With r²SCAN, we obtain for K2LiScI6 (potassium lithium scandium iodide) (space group I4/m) a volume of 38.4 Å³ per atom. With r2SCAN+D3(BJ), we obtain for Hf2S4Te2Zr (space group P3m1) (at 2 GPa) a volume of 23.7 Å³ per atom. With MACE-MPA-0 (machine-learned potential), we obtain for Ge2Rh3Sc3Si (space group P-62m) a volume of 16.3 Å³ per atom. Calculations on PdPt2Sb2 (palladium platinum antimonide) (space group R-3m) with GGA-PBEsol yield a volume of 19.5 Å³ per atom. With DFT-LDA, we obtain for ordered LiMg0.5Zn0.5As (space group P-4m2) (1 + 1 superlattice) a volume of 17.6 Å³ per atom. Calculations on AlTe (aluminum telluride) (space group Fm-3m) with r²SCAN yield a volume of 24.9 Å³ per atom. Calculations on La4Hg3Zn (space group P4/mmm) (at 8 GPa) with OFR2 yield a volume of 24.8 Å³ per atom. Calculations on WRu3 intermetallic (space group Pm-3m) with MACE-MPA-0 (machine-learned potential) yield a volume of 14.6 Å³ per atom. Calculations on CsMgCuSe2 (cesium magnesium copper selenide) (space group Cmme) with GGA-PBEsol yield a volume of 27.7 Å³ per atom. With rev-vdW-DF2, we obtain for ordered LaIn0.5Ga0.5 (space group P4/mmm) a volume of 28.2 Å³ per atom. Calculations on ordered NbW0.5Mo0.5 (space group P4/mmm) with MACE-MPA-0 (machine-learned potential) yield a volume of 17.0 Å³ per atom. With HISS, we obtain for ZrRuRhZn intermetallic (space group Pmmm) a volume of 15.0 Å³ per atom.